Benchmark for Tl3VS4 (I-43m)

Band gap
- calculated, OFR2: 2.01 eV
- calculated, PBE0: 3.62 eV
- calculated, HSEsol: 2.78 eV
- calculated, r2SCAN with its own U and V, on the r2SCAN+rVV10 structure: 2.57 eV
- calculated, TPSS: 1.93 eV
- calculated, PBEsol: 1.86 eV
- calculated, PBE: 1.97 eV
- calculated, G₀W₀@PBE, on the r2SCAN+rVV10 structure: 2.93 eV
- calculated, r2SCAN+rVV10: 2.11 eV
- calculated, r2SCANh, on the r2SCAN+rVV10 structure: 2.70 eV
- calculated, LDA: 1.77 eV
- calculated, mTASK, on the r2SCAN+rVV10 structure: 2.53 eV
- calculated, HISS, on the r2SCAN+rVV10 structure: 3.02 eV
- calculated, revTPSS: 1.98 eV
- experiment: 1.76 eV (cubic, photoconductivity)